Calculated properties

Formula; Symmetry; System; Theory; Result
BiAg3; Pmmn; -; DFT-HSE06; wavenumber of the lowest-lying optical phonon at the Brillouin zone centre (negative if imaginary) 47.29 cm⁻¹
stannite Cu2HgSiTe4; I-42m; -0.8% uniaxial strain along [100]; PET-OMat-S (machine-learned potential); wavenumber of the lowest-lying optical phonon at the Brillouin zone centre (negative if imaginary) 32.05 cm⁻¹
BaMg2Cu2; I4/mmm; on the lattice of CaMg2Cu2; DFT-PBEsol; wavenumber of the lowest-lying optical phonon at the Brillouin zone centre (negative if imaginary) 114.3 cm⁻¹
Mo2VHf2; R-3m; -; DFT-r2SCAN; wavenumber of the lowest-lying optical phonon at the Brillouin zone centre (negative if imaginary) 118.5 cm⁻¹
In2AgAuNi; P3m1; -; DFT-r2SCAN; wavenumber of the lowest-lying optical phonon at the Brillouin zone centre (negative if imaginary) 59.65 cm⁻¹
AlScMg2; P4/mmm; -; DFT-PBEsol; wavenumber of the lowest-lying optical phonon at the Brillouin zone centre (negative if imaginary) 191.3 cm⁻¹
AlAuYLi; F-43m; -; vdW-DF; wavenumber of the lowest-lying optical phonon at the Brillouin zone centre (negative if imaginary) 131.1 cm⁻¹
ordered Mg0.6Hg0.4Te; R3m; pressurized to 2 GPa; DFT-r2SCAN; wavenumber of the lowest-lying optical phonon at the Brillouin zone centre (negative if imaginary) 15.14 cm⁻¹
LuSr2SbO6; C2/m; -; DFT-PBEsol; "wavenumber of the lowest-lying optical phonon at the Brillouin zone centre (negative if imaginary) 71.42 cm⁻¹; mean clamped-ion dielectric constant 4.144; n∞ (orientational average) 2.036"
BiMgNaO4; I-4; pressurized to 20 GPa; DFT-PBEsol; wavenumber of the lowest-lying optical phonon at the Brillouin zone centre (negative if imaginary) 65.45 cm⁻¹
GaSr2O4; I4/mmm; -; DFT-r2SCAN; wavenumber of the lowest-lying optical phonon at the Brillouin zone centre (negative if imaginary) 112.8 cm⁻¹
VGdO4; P4/nbm; -2% strain applied along the [110] axis; DFT-PBEsol; wavenumber of the lowest-lying optical phonon at the Brillouin zone centre (negative if imaginary) 103.4 cm⁻¹
AlIn3As2Sb2; P3m1; -; GAM; wavenumber of the lowest-lying optical phonon at the Brillouin zone centre (negative if imaginary) 32.57 cm⁻¹
TaMo2TiSi4; Pmm2; +3% strain along the [010] axis, no transverse cell relaxation; PET-OMAD-S (machine-learned potential); wavenumber of the lowest-lying optical phonon at the Brillouin zone centre (negative if imaginary) 103.8 cm⁻¹
Ni5Ta; F-43m; +2.4% strain along the [111] axis, no transverse cell relaxation; PET-MAD-S 1.6 (machine-learned potential); wavenumber of the lowest-lying optical phonon at the Brillouin zone centre (negative if imaginary) 95.17 cm⁻¹
Si3C; C2/m; -0.75% biaxial strain in the (001) plane; PET-OMat-S (machine-learned potential); wavenumber of the lowest-lying optical phonon at the Brillouin zone centre (negative if imaginary) 80.38 cm⁻¹